DFT results

When a C atom (bonded to 3 H and C) of intact adsorbed EtI on clean W(110) (θ = 0.88 nm⁻²) is calculated with RPBE ΔSCF on r2SCAN+rVV10 geometries (remark: its lab check passed, but had no case like this; at best metastable, as a reacted form is lower), the C 1s binding energy (referenced to the Fermi level, calibrated to one measured line) is 284.92 eV.

We ran r2SCAN ΔSCF on r2SCAN+rVV10 geometries on a C atom (bonded to H and 2 C, and to Ti of the surface) of intact adsorbed MgCp2 on bare TiN(100) (coverage 0.86 per nm²) (remark: its lab check passed, but had no case like this; partly dissociated, with a bond stretched by over 18%) and found that its C 1s binding energy (referenced to the Fermi level, calibrated to one measured line) is 284.85 eV.

We ran PBEsol ΔSCF on r2SCAN+rVV10 geometries on a C atom (bonded to 3 H and Hf, and to Hf of the surface) of intact adsorbed HfCp2Me2 on monoclinic HfO2(-111) hydroxylated to 2.3 bridged and 2.3 terminal OH groups/nm² (θ = 0.76 nm⁻²) (remark: its lab check passed, but had no case like this) and found that its C 1s core ionization energy (relative to the vacuum level of the surface with no adsorbate, calibrated using one experimental peak) is 288.64 eV.

When a C atom (bonded to 2 C and N) of intact adsorbed aniline on bare zinc-blende ZnS(110) (coverage 0.82 per nm²) is calculated with HSE06 ΔSCF on r2SCAN+rVV10 geometries (remark: its lab check passed, but had no case like this), the C 1s core ionization energy (relative to the vacuum level of the surface with no adsorbate, calibrated using one experimental peak) is 291.42 eV.

We ran HSE06 ΔSCF on r2SCAN+rVV10 geometries on a C atom (in C2H4O2; bonded to 3 H and C) of reacted acetic acid (inserted into a surface Si-Si bond) on (2×2) adatom and rest-atom reconstruction of bare Si(111) (θ = 0.65 nm⁻²) (remark: the real surface's full reconstruction is left out; other products may be lower) and found that its C 1s core ionization energy (relative to the vacuum level of the surface with no adsorbate, calibrated using one experimental peak) is 288.93 eV.

When a surface C atom (bonded to 3 Si, and to Zn of the adsorbate; level with the adsorbate-free surface's top heavy atom; one of 2 alike) beside reacted ZnEt2 (split into C2H5Zn (on C and Si) and C2H5 (on Si)) on bare 4H-SiC(11-20) (coverage 0.93 per nm²) is calculated with HSE06 ΔSCF on r2SCAN+rVV10 geometries (remark: its lab check passed, but had no case like this; other products may be lower), the C 1s core ionization energy (relative to the vacuum level of the surface with no adsorbate, calibrated using one experimental peak) is 287.82 eV and the C 1s binding energy shift relative to the substrate peak is -0.07 eV.

When a C atom (in C2H6N; bonded to 3 H and N; C-N 1.46 Å) of reacted Sn(NMe2)4 (split into C4H12N2Sn (on Al and N), C2H6N (on Al and N) and C2H6N (on Al)) on clean AlN(10-10) slab (θ = 0.59 nm⁻²) is calculated with r2SCAN ΔSCF on r2SCAN+rVV10 geometries (remark: its lab check passed, but had no case like this; other products may be lower), the C 1s core ionization energy (relative to the vacuum level of the surface with no adsorbate, calibrated using one experimental peak) is 290.09 eV.

When a C atom (in C9H21O3Ti; bonded to H, O and 2 C; one of 3 alike) of the adsorbed product of the step O-H* + Ti(OiPr)4 → O-Ti(OiPr)3* + iPrOH on amorphous Ta2O5 with 4.7 OH groups/nm² (θ = 0.79 nm⁻²) is calculated with r2SCAN ΔSCF on r2SCAN+rVV10 geometries (remark: its lab check passed, but had no case like this; one small patch, and a learned potential made the glass; the surface is metastable, as it has a lower form; the product may have lower forms), the C 1s core ionization energy (relative to the vacuum level of the surface with no adsorbate, calibrated using one experimental peak) is 291.00 eV.

We ran RPBE ΔSCF on r2SCAN+rVV10 geometries on a C atom (bonded to O and Ru, and to 3 Co of the surface; one of 2 alike) of intact adsorbed tricarbonyl(1,3-cyclohexadiene)ruthenium on clean Co(0001) (θ = 1.19 nm⁻²) (remark: its lab check passed, but had no case like this) and found that its C 1s binding energy (referenced to the Fermi level, calibrated to one measured line) is 285.25 eV.

We ran PBEsol ΔSCF on r2SCAN+rVV10 geometries on a C atom (in C2H5Ga; bonded to 2 H, C and Ga) of reacted GaEt3 (split into C2H5Ga (on Ta), C2H5 (on Ta), C2H4 (on Ta) and H (on Ta)) on bare Ta(110) (coverage 0.81 per nm²) (remark: its lab check passed, but had no case like this; other products may be lower; a charge-transfer final state, so the main line may lie higher) and found that its C 1s binding energy (referenced to the Fermi level, calibrated to one measured line) is 283.98 eV.

When a C atom (in C2H6N; bonded to 3 H and N; one of 2 alike) of the adsorbed product of the step Hf(NMe2)4 → Hf(NMe2)3* + NMe2* on clean InAs(110) slab (θ = 0.64 nm⁻²) is calculated with HSE06 ΔSCF on r2SCAN+rVV10 geometries (remark: its lab check passed, but had no case like this; the product may have lower forms), the C 1s core ionization energy (relative to the vacuum level of the surface with no adsorbate, calibrated using one experimental peak) is 289.33 eV.

When a C atom (bonded to H and 2 C; one of 2 alike) of intact adsorbed ScCp3 on bare Cu(111) (coverage 1.14 per nm²) is calculated with r2SCAN ΔSCF on r2SCAN+rVV10 geometries (remark: its lab check passed, but had no case like this; partly dissociated, with a bond stretched by over 18%), the C 1s binding energy (referenced to the Fermi level, calibrated to one measured line) is 284.22 eV.

We ran HSE06 ΔSCF on r2SCAN+rVV10 geometries on a C atom (in CH3In; bonded to 3 H and In) of reacted InMe3 (split into CH3In (on Ge and Si), CH3 (on Ge) and CH3 (on Si)) on Si0.5Ge0.5(100)-p(2×2) (clean, asymmetric-dimer model) (θ = 0.82 nm⁻²) (remark: its lab check passed, but had no case like this; one random arrangement of the alloy; other products may be lower) and found that its C 1s core ionization energy (relative to the vacuum level of the surface with no adsorbate, calibrated using one experimental peak) is 288.50 eV.

When a C atom (bonded to 2 H and 2 C; C-C 1.49 to 1.53 Å) of intact adsorbed Ru(EtCp)2 on bare β-Si3N4 (0001) surface (θ = 0.67 nm⁻²) is calculated with r2SCAN ΔSCF on r2SCAN+rVV10 geometries (remark: its lab check passed, but had no case like this; the surface is metastable, as it has a lower form; partly dissociated, with a bond stretched by over 18%), the C 1s core ionization energy (relative to the vacuum level of the surface with no adsorbate, calibrated using one experimental peak) is 290.77 eV.

We ran RPBE ΔSCF on r2SCAN+rVV10 geometries on a C atom (in C6H18HfN3; bonded to 3 H and N; one of 6 alike) of the adsorbed product of the step Hf(NMe2)4 → Hf(NMe2)3* + NMe2* on clean Pt(111) (θ = 0.94 nm⁻²) (remark: its lab check passed, but had no case like this; the program warned about the relaxation's electronic state; the product may have lower forms; the hole is probably overscreened in this small cell; a charge-transfer final state, so the main line may lie higher) and found that its C 1s binding energy (referenced to the Fermi level, calibrated to one measured line) is 285.70 eV.

When a C atom (in C4H9O; bonded to O and 3 C) of reacted Hf(OtBu)4 (split into C12H27HfO3 (on O) and C4H9O (on Mo)) on Mo(110)-(2×1) with 0.5 ML of O in threefold hollow sites (θ = 0.55 nm⁻²) is calculated with r2SCAN ΔSCF on r2SCAN+rVV10 geometries (remark: its lab check passed, but had no case like this; other products may be lower), the C 1s binding energy (referenced to the Fermi level, calibrated to one measured line) is 286.03 eV.

We ran r2SCAN ΔSCF on r2SCAN+rVV10 geometries on a C atom (bonded to O and Co, and to Ni of the surface; one of 2 alike) of intact adsorbed dicobalt hexacarbonyl tert-butylacetylene on bare NiSi(010), in the setting Pnma, whose b is the shortest axis (coverage 0.44 per nm²) (remark: its lab check passed, but had no case like this; the thin slab distorts; the surface is metastable, as it has a lower form; partly dissociated, with a bond stretched by over 18%; a bond of the surface opens) and found that its C 1s binding energy (referenced to the Fermi level, calibrated to one measured line) is 285.65 eV.

When a C atom (bonded to 3 H and C; one of 6 alike) of intact adsorbed SiH2(NHtBu)2 on bare Ru(0001) (coverage 0.63 per nm²) is calculated with RPBE ΔSCF on r2SCAN+rVV10 geometries (remark: its lab check passed, but had no case like this; at best metastable, as a reacted form is lower), the C 1s binding energy (referenced to the Fermi level, calibrated to one measured line) is 284.77 eV.

When a C atom (in C2H6NSb; bonded to 3 H and N; one of 2 alike) of the adsorbed product of the step O-Sb(NMe2)2* + H → O-Sb(NMe2)* + HNMe2 (earlier: Sb(NMe2)3 binds at O-H and loses NMe2 as HNMe2) on α-cristobalite SiO2(101) with 4.9 single silanols per nm² (coverage 0.61 per nm²) is calculated with r2SCAN ΔSCF on r2SCAN+rVV10 geometries (remark: its lab check passed, but had no case like this; the product may have lower forms; less sure, as electrons probably drifted into a level that the hole pulls down), the C 1s core ionization energy (relative to the vacuum level of the surface with no adsorbate, calibrated using one experimental peak) is 290.90 eV.

We ran HSE06 ΔSCF on r2SCAN+rVV10 geometries on a C atom (bonded to H, 2 C and Pt) of intact adsorbed Pt(MeCp)Me3 on amorphous InGaZnO4 with 6.9 OH per nm² (coverage 0.86 per nm²) (remark: its lab check passed, but had no case like this; one small patch, and a learned potential made the glass; the surface is metastable, as it has a lower form; partly dissociated, with a bond stretched by over 18%; a bond of the surface opens) and found that its C 1s core ionization energy (relative to the vacuum level of the surface with no adsorbate, calibrated using one experimental peak) is 288.71 eV.

When a C atom (bonded to H and 2 C, and to Ge of the surface) of intact adsorbed RuCp2 on p(2×2) asymmetric-dimer reconstruction of clean Ge(100) (θ = 0.78 nm⁻²) is calculated with HSE06 ΔSCF on r2SCAN+rVV10 geometries (remark: its lab check passed, but had no case like this; partly dissociated, with a bond stretched by over 18%), the C 1s core ionization energy (relative to the vacuum level of the surface with no adsorbate, calibrated using one experimental peak) is 289.00 eV.

When a C atom (bonded to 2 H, N and C, and to Zr of the surface) of intact adsorbed Zr(NEtMe)4 on clean (-111) face of ZrO2 in the monoclinic phase (θ = 0.75 nm⁻²) is calculated with HSE06 ΔSCF on r2SCAN+rVV10 geometries (remark: its lab check passed, but had no case like this), the C 1s core ionization energy (relative to the vacuum level of the surface with no adsorbate, calibrated using one experimental peak) is 290.80 eV.

We ran r2SCAN ΔSCF on r2SCAN+rVV10 geometries on a C atom (bonded to 3 C; 3.0 Å above the adsorbate-free surface's top heavy atom) of intact adsorbed Mg(EtCp)2 on hydroxylated α-Al2O3(0001), with 15.3 bridging OH per nm² (coverage 0.73 per nm²) (remark: its lab check passed, but had no case like this; partly dissociated, with a bond stretched by over 18%) and found that its C 1s core ionization energy (relative to the vacuum level of the surface with no adsorbate, calibrated using one experimental peak) is 286.97 eV.

We ran PBEsol ΔSCF on r2SCAN+rVV10 geometries on a C atom (bonded to H, 2 C and Ru; one of 3 alike) of intact adsorbed RuCp2 on clean C54-TiSi2(001) (θ = 0.64 nm⁻²) (remark: its lab check passed, but had no case like this; the thin slab distorts; the surface is metastable, as it has a lower form; partly dissociated, with a bond stretched by over 18%; a bond of the surface opens) and found that its C 1s binding energy (referenced to the Fermi level, calibrated to one measured line) is 284.29 eV.

When a C atom (in C6H7; bonded to 3 H and C) of reacted Pt(MeCp)Me3 (split into C3H9Pt (on Al) and C6H7 (on Al)) on clean Al(111) (θ = 0.91 nm⁻²) is calculated with r2SCAN ΔSCF on r2SCAN+rVV10 geometries (remark: its lab check passed, but had no case like this; other products may be lower; the hole is probably overscreened in this small cell; a charge-transfer final state, so the main line may lie higher), the C 1s binding energy (referenced to the Fermi level, calibrated to one measured line) is 285.60 eV.

We ran PBEsol ΔSCF on r2SCAN+rVV10 geometries on a C atom (in C4H13N2OZr; bonded to 3 H and N; one of 4 alike) of the adsorbed product of the step O-Zr(NMe2)3* + H2O → O-Zr(NMe2)2(OH)* + HNMe2 (earlier: Zr(NMe2)4 binds at O-H and loses NMe2 as HNMe2) on hydroxylated hexagonal La2O3(0001), with 10.0 OH per nm² (coverage 0.83 per nm²) (remark: its lab check passed, but had no case like this; one of several forms of this termination; the surface is metastable, as it has a lower form; the product may have lower forms; a little less sure, as it converged slowly) and found that its C 1s core ionization energy (relative to the vacuum level of the surface with no adsorbate, calibrated using one experimental peak) is 289.13 eV.

We ran RPBE ΔSCF on r2SCAN+rVV10 geometries on a C atom (in C2H6Si; bonded to 3 H and Si, and to Ta of the surface) of reacted SiMe3Cl (split into C2H6Si (on Ta), CH3 (on Ta) and Cl (on Ta)) on bare θ-TaN(0001), ending in Ta (θ = 1.12 nm⁻²) (remark: its lab check passed, but had no case like this; the surface is metastable, as it has a lower form; other products may be lower) and found that its C 1s binding energy (referenced to the Fermi level, calibrated to one measured line) is 283.86 eV.

When a C atom (in C4H10AlO; bonded to 3 H and Al) of the adsorbed product of the step AlMe2(OiPr) → AlMe(OiPr)* + Me* on clean Ir(111) (θ = 0.98 nm⁻²) is calculated with PBEsol ΔSCF on r2SCAN+rVV10 geometries (remark: its lab check passed, but had no case like this; the product may have lower forms), the C 1s binding energy (referenced to the Fermi level, calibrated to one measured line) is 283.15 eV.

When a C atom (bonded to 2 H and C, and to Zn of the surface) of intact adsorbed C2H4 on (0001) face of wurtzite-structure ZnO after hydroxylation, carrying 5.6 OH bridges per nm² (θ = 0.92 nm⁻²) is calculated with HSE06 ΔSCF on r2SCAN+rVV10 geometries (remark: the slab has an unscreened polarization field; the slab's own field lowers the top's lines by roughly 0.2 eV against the substrate's; a bond of the surface opens), the C 1s core ionization energy (relative to the vacuum level of the surface with no adsorbate, calibrated using one experimental peak) is 286.50 eV.